Computed values

crystal; space group; functional; remark; average electron effective mass [m_0]
Na2SrBr4 (sodium strontium bromide); C2/m; PBEsol+D3; -; 0.33
Cd3ZnTe4 (cadmium zinc telluride); Pmm2; TASK; -; 0.13
CaSn2Te3 (calcium tin telluride); P-3m1; BLYP; -; 0.18
BAl6P6As; R3m; DFT (PBEsol); -; 0.21
FrScTe2 (francium scandium telluride); P63/mmc; DFT (PBEsol); -; 0.52
Al2S2Te; I41md; DFT-LDA; -; 0.34
ZnSiN2; R-3m; rMS-RPBEl; -; 0.43
In2Ga2TeS5; Cm; PBEsol+D3(BJ); -; 0.17
SrGaInS4; P4/nbm; r2SCAN meta-GGA; -; 0.43
ZnCd3SSe2Te; P1; DFT (PBEsol); -; 0.07
SrMg2F6 (strontium magnesium fluoride); P-31m; r2SCAN meta-GGA; -; 0.54
RbZnScBr6 (rubidium zinc scandium bromide); P312; r2SCAN meta-GGA; doubtful; 1.41
Cs2SCl4IBr; I4mm; r2SCAN meta-GGA; -; 0.47
MgCdSSe; P3m1; AM05; -; 0.17
Cs2SrMnI6 (cesium strontium manganese iodide); Fm-3m; DFT-LDA; doubtful; 2.17
Sr4N2HCl; R-3m; r2SCAN+D3(BJ)-ATM; -; 0.81
Sn3O2I2; C2/m; r2SCAN+rVV10; -; 0.32
LiCuGa2Se4 (lithium copper gallium selenide); I-42m; WC; -; 0.10
Ga4AlSb2As3; R3m; HSE06 hybrid DFT; doubtful: the gap is so narrow that the bands may be inverted; 0.04
PbMgZn2Se2Te2; Cm; v2-sregTM; doubtful; 0.67
Li2TeBr4I2; I4/m; DFT (PBEsol); -; 0.46
RbAgSb2S4; C2; SG4; -; 0.42
LiZnBiF6 (lithium zinc bismuth fluoride); P3; HSE06 hybrid DFT; -; 0.69
PbZnSSe; P63mc; DFT (PBEsol); -; 0.80